compound & symmetry & functional & remark & alloy formation enthalpy from the I4/mmm parent compounds Mo$_{8}$Cr and W$_{8}$Cr [meV/atom] \\
\hline
Mo$_{2}$W$_{6}$Cr & Immm, No. 71 & HISS & doubtful: it includes the strain energy of another functional's geometry & -10.59 \\